First-principles data

Ir(111) surface with a 1/4 ML (2×2) oxygen overlayer in fcc hollow sites, surface Ir atom (bonded to 9 Ir, and to 2 C of the adsorbate; 1.0 Å below the adsorbate-free surface's top heavy atom) beside intact adsorbed C2H4, θ = 0.98 nm⁻² / r2SCAN+rVV10 / shortest bond length Ir-Ir 2.73 Å / longest bond length Ir-Ir 2.93 Å / shortest bond length Ir-C (to the adsorbate) 2.19 Å / longest bond length Ir-C (to the adsorbate) 2.21 Å